First-principles data

Q: What does HSE06 give for Co3Ge2 [No. 166] (remark: doubtful: it relaxed to a cell whose proportions differ from the given one's by over 8%)?
A: The E_form is -0.1 eV atom⁻¹.

Q: What does r2SCAN give for BaSrAgZn [No. 160]?
A: The (ρλ)_c is 23.74 10⁻¹⁶ Ω m².